First-principles data

r²SCAN+rVV10 gives potassium strontium lanthanum chloride (KSrLaCl<sub>6</sub>) in No. 163 a K 3p orbital occupancy per atom of 6.0, a normalized first moment of the occupied K 3p projected density of states about the VBM of -10.79 eV, a La 5d orbital occupancy per atom of 1.5, a La 4f orbital occupancy per atom of 0.2, a normalized first moment of the occupied La 4f projected density of states about the VBM of -0.55 eV and a Cl 3p orbital occupancy per atom of 5.6.
r2SCAN gives calcium copper silicide (Ca<sub>6</sub>Cu<sub>2</sub>Si<sub>7</sub>) in No. 12 a Cu 3d orbital occupancy per atom of 9.7, an occupied Cu 3d band centre relative to E<sub>F</sub> of -3.53 eV, a Si 3p orbital occupancy per atom of 3.5 and an occupied Si 3p band centre relative to E<sub>F</sub> of -2.40 eV.
r2SCAN gives TbAu2Si2 in I4/mmm a Tb 5d orbital occupancy per atom of 2.3, an occupied Tb 5d band centre relative to E<sub>F</sub> of -3.08 eV, an Au 5d orbital occupancy per atom of 9.6, an occupied Au 5d band centre relative to E<sub>F</sub> of -5.91 eV, a Si 3p orbital occupancy per atom of 3.1 and an occupied Si 3p band centre relative to E<sub>F</sub> of -4.39 eV.
r2SCAN predicts that Rb7NaSi8 in Pa-3 has a Rb 4p orbital occupancy per atom of 6.0, a normalized first moment of the occupied Rb 4p projected density of states about the VBM of -11.73 eV, a Si 3p orbital occupancy per atom of 3.1 and a normalized first moment of the occupied Si 3p projected density of states about the VBM of -1.35 eV.
r2SCAN predicts that LaAu4Al8Si in I4/mmm has an Al 3p orbital occupancy per atom of 2.2, an occupied Al 3p band centre relative to E<sub>F</sub> of -3.91 eV, a Si 3p orbital occupancy per atom of 3.0 and an occupied Si 3p band centre relative to E<sub>F</sub> of -3.44 eV.
r²SCAN+rVV10 predicts that C<sub>12</sub>H<sub>16</sub>CaCl<sub>2</sub>N<sub>4</sub>O<sub>4</sub> in No. 15 has a C 2p orbital occupancy per atom of 2.7, a normalized first moment of the occupied C 2p projected density of states about the VBM of -4.42 eV, an O 2p orbital occupancy per atom of 4.9, a normalized first moment of the occupied O 2p projected density of states about the VBM of -3.05 eV, a N 2p orbital occupancy per atom of 3.9 and a normalized first moment of the occupied N 2p projected density of states about the VBM of -3.93 eV.
r2SCAN gives Rb2KRhH6 in Fm-3m a H 1s orbital occupancy per atom of 1.3 and a normalized first moment of the occupied H 1s projected density of states about the VBM of -1.83 eV.
r²SCAN+U predicts that thallium beryllium vanadium fluoride (TlBe<sub>2</sub>VF<sub>8</sub>) in No. 148 has a Tl 6s orbital occupancy per atom of 1.9, a normalized first moment of the occupied Tl 6s projected density of states about the VBM of -2.29 eV, a Tl 6p orbital occupancy per atom of 0.3, a normalized first moment of the occupied Tl 6p projected density of states about the VBM of -3.55 eV, a V 3d orbital occupancy per atom of 2.9 and a normalized first moment of the occupied V 3d projected density of states about the VBM of -2.20 eV.
r2SCAN gives PrTiGe in P4/nmm a Ge 4p orbital occupancy per atom of 3.2 and an occupied Ge 4p band centre relative to E<sub>F</sub> of -2.14 eV.
r2SCAN gives GaNb(PO<sub>4</sub>)<sub>2</sub>(SO<sub>4</sub>) in No. 9 a P 3p orbital occupancy per atom of 1.0, a normalized first moment of the occupied P 3p projected density of states about the VBM of -5.10 eV, a S 3p orbital occupancy per atom of 1.2, a normalized first moment of the occupied S 3p projected density of states about the VBM of -6.81 eV, an O 2p orbital occupancy per atom of 4.9 and a normalized first moment of the occupied O 2p projected density of states about the VBM of -3.08 eV.
r²SCAN+rVV10 gives RbAcSiSe<sub>4</sub> in No. 11 a Rb 4p orbital occupancy per atom of 6.0, a normalized first moment of the occupied Rb 4p projected density of states about the VBM of -10.37 eV, an Ac 6d orbital occupancy per atom of 1.8, an Ac 5f orbital occupancy per atom of 0.4, a normalized first moment of the occupied Ac 5f projected density of states about the VBM of -1.88 eV and a Si 3p orbital occupancy per atom of 2.3.
r2SCAN gives palladium thallium telluride (Pd<sub>5</sub>TlTe) in No. 123 a Te 5s orbital occupancy per atom of 1.7, an occupied Te 5s band centre relative to E<sub>F</sub> of -13.20 eV, a Te 5p orbital occupancy per atom of 4.0 and an occupied Te 5p band centre relative to E<sub>F</sub> of -5.14 eV.